[rev-vdW-DF2//r2SCAN+rVV10] α-cristobalite SiO2(101) with 4.9 single silanols per nm², reaction Zr-O-H* + SiH3(NiPr2) → Zr-O-SiH3* + HNiPr2 (next cycle's ligand exchange; following O-H* + ZrCl4 → O-ZrCl3* + HCl and then O-ZrCl3* + H2O → O-ZrCl2(OH)* + HCl and then O-ZrCl2(OH)* + H2O → O-ZrCl(OH)2* + HCl and then O-ZrCl(OH)2* + H2O → O-Zr(OH)3* + HCl; the grafted Zr is bonded to one O and one OH of the surface), 1.63 nm² cell (remark: r2SCAN+rVV10 missed its lab check on barriers; a higher saddle may lie on the way; the by-product is still bonded): transition-state energy relative to the adsorbed products = 0.51 eV, effective barrier with desorption included (largest climb from any state to a later one along the reaction path) = 0.59 eV